Formula	System	Functional	Remark	Isotropic ¹⁹³Ir hyperfine coupling a [MHz]
m-HfO$_2$	iridium interstitial defect, charge 0, spin 1/2, about C1 symmetry, nucleus: Ir with 4 O at 2.07 to 2.47 Å and 4 Hf at 2.51 to 2.83 Å, part of the defect and with the most spin	DD-PBE0 on HSE06 geometries	transition-metal guests' couplings missed their lab check; this charge is never the stable one; much of the isotropic part may be the PAW potential's error; the PAW potential made test molecules' isotropic parts too large; the orbital term is left out, and may be large; the isotropic part lacks core polarization	201